Simulation summary

[r2SCAN] tetragonal TiV2Cr [No. 123], (1 1 0) facet, 8.3 Å thick layer: vacuum work function = 4.60 eV
[HSE06] KGaH2 [Cmcm], (001) surface, 9.0 Å film: ionization energy = 3.04 eV